Compound; Symmetry; Case; Theory; Remark; Work function [eV]
UCoP2; P4/nmm; (100) surface, 7.3 Å film; LDA; -; 4.16
BaAg4Sb2(100) surface; #136; 12.7 Å film; PBEsol; -; 4.23
NbFeGe(100) surface; #62; 12.5 Å film; HSE06; -; 4.93
Ta2C; P-31m; (10-10) surface, 12.4 Å film; PBEsol; -; 3.59
NiCuSb2; P-3m1; (10-10) surface, 10.5 Å film; r2SCAN; -; 4.59
Ru4IrNiAl4(110) surface; #99; 4.1 Å film; PBEsol; -; 4.86
Ti4RuPd(101) surface; #123; 8.7 Å film; WC; -; 2.90
IrRh2; -; slab model of the (001) surface, about 11 Å thick, with Cu for the outermost Ir; HSE06; -; 4.88
Fe2Al(100) surface; #139; 7.2 Å film; r2SCAN; -; 3.84
LaNiGe; P63/mmc; (11-20) surface, 4.1 Å film; HISS; -; 3.91
HfTi2N(100) surface; #65; 9.1 Å film; r2SCAN+SOC; -; 4.28
TaWS4; #59; two-dimensional crystal, 2 layers; r2SCAN+D3(BJ)+SOC; -; 6.01
tetragonal U3Si(101) surface; -; 9.7 Å film; LDA; -; 3.80
TiZnBi; -; slab model of the (001) surface, about 14 Å thick ({001} on the underlying tetragonal axes); SOGGA; -; 4.09
Fe2PtNi(100) surface; #139; 7.3 Å film; BEEF-vdW; -; 4.89
Ti3VFe4; P4/mmm; (110) surface, 4.1 Å film; r2SCAN; doubtful; 4.36